First-principles data

We ran PBE0-D3(BJ) on r2SCAN+rVV10 geometries on the reaction La-O + CH3OH → La-OCH3 + H-O of one molecule with one La-O bond in LaAlO3 (amorphous) (lowest found in a search over such bonds) (remark: the same calculation in r2SCAN+rVV10 missed its lab check on reaction energies; a learned potential made the glass; the search is unsure in glasses with a metal; the attacked bond doesn't fully break) and found that its reaction energy relative to the gas-phase molecule and the pristine glass (negative = exothermic) is -1.38 eV.